First-principles data

dissociation step *Mo(CO)6 → *Mo(CO)5 + *CO on the (110) facet of Mo by r²SCAN+rVV10//rev-vdW-DF2 (remark: the same calculation in rev-vdW-DF2 missed its lab check) → activation barrier from the adsorbed reactant 0.11 eV, energy of the transition state relative to the gas-phase reactant -5.15 eV
reaction RuCp(CO)* → Ru(CO)* + (Cp)* on Ru(10-11) by RPBE//rev-vdW-DF2 (remark: DFT didn't follow the whole path) → activation barrier from the adsorbed reactant 1.55 eV